| formula | space group | method | energy of mixing from AlInGa2Sb4 and AlInGa2As4 in the Pm structure [meV/atom] |
|---|---|---|---|
| AlInGa2Sb3As | Pm | revPBE+D3(BJ) | 30.06 |